r²SCAN-D4/SMD//B3LYP-D4 gives Ge–Ge bond scission in GeH(OH)2-GeH3 (Ge cluster model) by aqueous OH⁻ in the presence of N(CH3)4⁺ (3 further explicit waters, etchant at 1 mol/L, its parts already together, associative path) (remark: this method missed its lab check; the change with temperature is unreliable; ωB97M-V's barriers for Ge and SiGe are far above those from measured etch rates) a log₁₀(k_TST/s⁻¹) per bond (80 °C, [preassociated etchant] = 1 M) of 3.0.

LAK ΔSCF on r²SCAN geometries predicts that a Zn atom (with a share of the trapped electrons; neighbours O at 1.98, 2.05 and 2.15 Å; nearest metal Zn at 2.45 Å; 4.13 Å from the defect) at interstitial H (charge -1; as a hydroxyl; nearest metals Zn at 2.3 Å, Ga at 2.4 Å, Ga at 2.5 Å, Zn at 2.6 Å and Ga at 3.3 Å) in gallium zinc oxide (amorphous, 2 Ga per 1 Zn) (remark: not checked against measurements; a learned potential made the glass; it may ionize in a larger cell; metals trap two of the electrons; without the cell's charged background, about 0.2 eV higher per unit of positive charge) has an E_B(Zn 2p) − ⟨E_B(Zn 2p, defect-free film)⟩ of -0.46 eV.